Simulation summary

| crystal | symmetry | system | theory | remark | avg. 1NN radial relaxation around the defect (+ outward, − inward) [angstrom] | displacement d_max of the most displaced host atom [angstrom] |
|---|---|---|---|---|---|---|
| Mn1 Na2 Se4 Zr1 | P2/m | neutral V_Na (site 1 of 2), 32-atom host supercell | DFT-r2SCAN | not the ground state | 0.003 | 0.075 |